DFT results

1. Si₂N₂O (disilicon dinitride oxide) (Cmc2₁), (010) surface, 5.5 Å film: PBEsol+D3(BJ) ionisation energy 6.38 eV
2. rutile-type ZrO2 (P42/mnm), (100) surface, 9.8 Å film: HSE06@PBE ionisation energy 8.78 eV
3. CuLuS₂ (P3m1), (112̄0) surface, 3.8 Å film: DFT (PBEsol) ionisation energy 5.18 eV
4. SrF₂ (strontium fluoride), (111)-oriented film, about 10 Å thick: HSE06 hybrid DFT ionisation energy 9.33 eV
5. Ga2NAs, (11-20) film, about 7 Å thick (on the ordered crystal's own axes): HSE06 hybrid DFT (remark: doubtful: this k-mesh is coarse for a metal) ionisation energy 5.33 eV
6. AgInSe₂ (silver indium selenide) (P4/nmm), (100) surface, 7.9 Å film: r2SCAN meta-GGA ionisation energy 4.85 eV
7. TiO₂ (titanium dioxide), (001)-oriented film, about 14 Å thick: SCAN ionisation energy 6.90 eV
8. AlTaO₄ (aluminum tantalate) (C2/c), (010) surface, 10.0 Å film: HSE06@PBE ionisation energy 8.21 eV
9. Sb₂OS₂ (antimony oxysulfide) (C2/m), freestanding sheet, 1 layer: rev-vdW-DF2 ionisation energy 5.50 eV
10. ordered In₀.₂Ga₀.₈As (R3m), (112̄0) surface, 6.2 Å film: DFT (PBE) ionisation energy 4.99 eV
11. alpha-cristobalite-like carbon dioxide (P4₁2₁2), (001) surface, 16.9 Å film: r²SCAN+D3(BJ) ionisation energy 9.43 eV
12. Si₃N₄ (silicon nitride), (0001)-oriented film, about 7 Å thick: DFT (PBEsol) ionisation energy 5.82 eV
13. Mg2CdZnO4 (R3m), (11-20) surface, 6.2 Å film: vdW-DF ionisation energy 5.12 eV
14. Hg (mercury), (001)-oriented film, about 8 Å thick: WC ionisation energy 5.44 eV
15. CdZnTe2 (Pmn21), (100) surface, 9.0 Å film: r2SCAN meta-GGA ionisation energy 5.65 eV
16. AlN (aluminum nitride), freestanding sheet: optB88-vdW ionisation energy 5.57 eV